Computed values

Calculations on InY₂AlN₄ (P3m1, No. 156) ((0001) biaxial strain, ε = -0.5%) with DFT-LDA (remark: doubtful) yield a hole eff. mass (directional harmonic avg.) of 0.457 m_0.
Calculations on AlBN₂ (P4̄m2, No. 115) ((100) biaxial strain, ε = +2%) with PBEsol+D3 (remark: doubtful) yield a hole eff. mass (directional harmonic avg.) of 0.729 m_0.
Calculations on HfZrSnO6 (P3m1) (at 7.5 GPa) with GGA-PBE yield a hole eff. mass (directional harmonic avg.) of 0.982 m_0.
With PBE+D3, we obtain for AuLiBrI (P3m1, No. 156) a hole eff. mass (directional harmonic avg.) of 0.797 m_0.